Computed values

formula; system; functional; remark; result
the reaction Ti(CH3CH(CH3)O)2* → Ti(CH3CH(CH3)O)(CH3C(CH3)O)* + H* on Si-terminated C54-TiSi2(111); -; r²SCAN+rVV10//rev-vdW-DF2; this method puts whole depositions too far uphill; ΔE_rxn (species adsorbed separately) 0.43 eV
reaction Ru(Me-amd)2(CO)2* + O* → Ru(Me-amd)2(CO)* + CO2* on Ru(10-15); Me-amd: N,N'-dimethylacetamidinate; optB88-vdW//rev-vdW-DF2; this method puts whole depositions too far uphill; ΔE_rxn (species adsorbed separately) -0.11 eV
amorphous Si3N4 surface terminated with 4.3 NH2 and 4.3 NH per nm²; "etch step (*N)2SiF2 + HF(g) + H2O(g) → (*N)SiF3 + *NH + H2O(g) (HF breaking the Si-N back bond, with H2O as the proton's relay; once the site has reacted with 1 HF), attack on the 1.73 Å bond of the Si with pre-reaction bonds to F (1.59, 1.61 Å) and N (1.73, 1.75 Å), in a cell of 1.16 nm²"; HSE06-D3(BJ)//r²SCAN+rVV10 with a ωB97M-V cluster correction; "not checked against measurements; its edge-sharing tetrahedra may be unusually reactive; one patch of a glass that a learned potential made; one site of one small amorphous model; the surface is metastable, as it has a lower form"; "ΣE(isolated products) − ΣE(isolated reactants) -0.17 eV; adsorbed product complex energy with respect to the isolated reactants -0.70 eV"
a-HfO2 slab with 6.7 surface OH per nm²; "reaction Hf(NMe2)4 → HfC8H24N4(H)* (in which the surface's O-H bond parts, with what it took from the surface in brackets; Hf(NMe2)4 = tetrakis(dimethylamido)hafnium) at a full inhibitor layer of benzenethiol (bound by PhSH + OH* → C6H5S* + H2O; 4.2 per nm²), less one molecule per cell,, surface cell area 1.19 nm²"; HSE06-D3(BJ)//r²SCAN+rVV10; "not checked against measurements; one patch of a glass that a learned potential made"; energy change of reaction from isolated reactants to adsorbed products -1.66 eV
dissociation of adsorbed CH3CH(CH3)NC(CH2)NCH(CH3)CH3 into adsorbed CH3CH(CH3)NCCH2 and CH3CH(CH3)N on the Si-terminated NiSi2(111) surface; -; optB88-vdW//rev-vdW-DF2; not checked against measurements; ΔE_rxn (species adsorbed separately) 0.41 eV
HfSiO4 with an amorphous structure; reaction Hf-O + HCl → Hf-Cl + H-O of one molecule with one Hf-O bond, for one 1.95 Å Hf–O bond selected for low product energy, attacked Hf coordinated by 6 O, leaving O by 2 Hf, Hf–O–Hf angle 107°; rev-vdW-DF2 on r²SCAN+rVV10 geometries; "the same calculation in r2SCAN+rVV10 missed its lab check on reaction energies; a learned potential made the glass; other bonds change too; the search is unsure in glasses with a metal; the molecule splits at another bond first; the attacked bond doesn't fully break"; E(product) − E(empty glass) − E(free molecule) -1.14 eV
bond scission in RhCl(PF3)* to give RhCl* and PF3* on Rh(111) with a pre-existing CN adlayer of density 2.0 nm⁻²; supercell area of 1.01 nm²; r²SCAN+rVV10//rev-vdW-DF2; "this method puts whole depositions too far uphill; the slab's lower magnetic state isn't used"; ΔE_rxn (species adsorbed separately) -0.37 eV
a-SiO2 slab with 4.1 surface OH per nm²; "reaction O-[C3H9Si]* + HfCp2Cl2 → O-Hf(C5H5)2Cl* + [C3H9Si]Cl (HfCp2Cl2 = dichlorobis(cyclopentadienyl)hafnium) at a full inhibitor layer of (dimethylamino)trimethylsilane (bound by SiMe3(NMe2) + H* → SiC3H9* + C2H7N; 2.8 per nm²), surface cell area 1.45 nm²"; ωB97M-V//r²SCAN+rVV10; "not checked against measurements; one patch of a glass that a learned potential made; the slab has a lower form"; "energy change of reaction from isolated reactants to adsorbed products -0.05 eV; ΔE_r for non-interacting reactants going to non-interacting products 0.21 eV"